Computed values

With r2SCAN meta-GGA, we obtain for Ag₃Sn (Pmmn) (D0a, b < c < a, (010)[100] shear, other stress components relaxed) a true shear stress at a shear strain of 12.1% of 2.66 GPa, a true shear stress at a shear strain of 14% of 2.59 GPa and a true shear stress at a shear strain of 17.5% of 2.38 GPa.
Calculations on SZn (P6₃mc) (WZ, (0001)[11̄00] shear loading, other σij = 0) with RPBE yield a true shear stress at a shear strain of 1.4% of 0.38 GPa, a true shear stress at a shear strain of 3.5% of 0.94 GPa, a true shear stress at a shear strain of 7% of 1.85 GPa, a true shear stress at a shear strain of 10.5% of 2.71 GPa, a true shear stress at a shear strain of 14% of 3.49 GPa and a true shear stress at a shear strain of 17.5% of 4.18 GPa.
Calculations on BN (P63/mmc) (layered hexagonal structure, in shear on (10-10) along [-12-10], other stresses relaxed) with optB88-vdW yield a true shear stress at a shear strain of 1.4% of 4.78 GPa.
Calculations on RhSi (P2₁3) (B20 structure, (001)[110] shear, other stresses relaxed) with r2SCAN meta-GGA yield a true shear stress at a shear strain of 20.1% of 15.7 GPa, a true shear stress at a shear strain of 21% of 15.7 GPa, a true shear stress at a shear strain of 21.9% of 15.4 GPa, a true shear stress at a shear strain of 22.8% of 14.8 GPa and a true shear stress at a shear strain of 24.5% of 13.5 GPa.